Calculations on V$_\text{Si}$[0] in C54 titanium disilicide with r²SCAN with the RPA's correction yield a vacancy formation energy for the most electronegative species with RPA correction of 2.41 eV.
With r²SCAN with the RPA's correction, we obtain for V$_\text{W}$[0] in WMo (space group #227) a vacancy formation energy for the most electronegative species with RPA correction of 3.65 eV.
Calculations on V$_\text{C}$[0] in HfTa$_{2}$C$_{2}$ (space group #71) with r²SCAN with the RPA's correction yield a vacancy formation energy for the most electronegative species with RPA correction of 2.66 eV.